{"compound": "CuInGa", "space_group": "#47", "method": "r²SCAN", "states at the Fermi level [per eV per atom]": 0.27}
{"compound": "Y₂InAs", "space_group": "#166", "method": "r²SCAN+rVV10", "states at the Fermi level [per eV per atom]": 0.40}
{"compound": "ZrW₄Mo₅", "space_group": "#123", "method": "r²SCAN", "states at the Fermi level [per eV per atom]": 0.45}
{"compound": "K₇AuH₅", "space_group": "#63", "method": "r²SCAN+rVV10", "states at the Fermi level [per eV per atom]": 0.29}
{"compound": "LaPdAl3", "space_group": "Pnma", "method": "r²SCAN", "states at the Fermi level [per eV per atom]": 0.37}
{"compound": "Ca₃Ni₂Sn₃", "space_group": "#63", "method": "r²SCAN", "states at the Fermi level [per eV per atom]": 0.68}
{"compound": "AuSn₂Sb", "space_group": "#160", "method": "r²SCAN+rVV10", "states at the Fermi level [per eV per atom]": 0.48}
{"compound": "Sr₅Mg₄In", "space_group": "#123", "method": "r²SCAN", "states at the Fermi level [per eV per atom]": 0.82}
{"compound": "Rh₄Zn₃Si", "space_group": "#166", "method": "r²SCAN", "states at the Fermi level [per eV per atom]": 0.28}
{"compound": "SrGa₃", "space_group": "#194", "method": "r²SCAN", "states at the Fermi level [per eV per atom]": 0.48}
{"compound": "Y₂PSe", "space_group": "#141", "method": "r²SCAN", "states at the Fermi level [per eV per atom]": 0.32}
{"compound": "Hf₂NbAg", "space_group": "#123", "method": "r²SCAN", "states at the Fermi level [per eV per atom]": 0.90}
{"compound": "Fe₄Rh", "space_group": "#87", "method": "r²SCAN", "states at the Fermi level [per eV per atom]": 0.44}
{"compound": "Y₂PtAg", "space_group": "#26", "method": "r²SCAN", "states at the Fermi level [per eV per atom]": 0.59}
{"compound": "SrIr₂GaSi", "space_group": "#129", "method": "r²SCAN", "states at the Fermi level [per eV per atom]": 0.34}
{"compound": "Ag3Zn4F12", "space_group": "Im-3", "method": "r²SCAN", "states at the Fermi level [per eV per atom]": 0.77}
{"compound": "BaNiRh₂", "space_group": "#160", "method": "r²SCAN", "states at the Fermi level [per eV per atom]": 0.93}
{"compound": "Pd₅B", "space_group": "#8", "method": "r²SCAN", "states at the Fermi level [per eV per atom]": 0.56}
{"compound": "UPb₃", "space_group": "#221", "method": "r²SCAN", "states at the Fermi level [per eV per atom]": 0.62}
{"compound": "Sc₅PTe₅", "space_group": "#12", "method": "r²SCAN+rVV10", "states at the Fermi level [per eV per atom]": 0.45}
{"compound": "SmAlGe", "space_group": "I41md", "method": "r²SCAN", "states at the Fermi level [per eV per atom]": 0.051}
{"compound": "SmPt3B", "space_group": "P4mm", "method": "r²SCAN", "states at the Fermi level [per eV per atom]": 0.13}
{"compound": "Au5Zn2Al2", "space_group": "C2/m", "method": "r²SCAN", "states at the Fermi level [per eV per atom]": 0.26}
{"compound": "VFeRhZn", "space_group": "F-43m", "method": "r²SCAN", "states at the Fermi level [per eV per atom]": 0.52}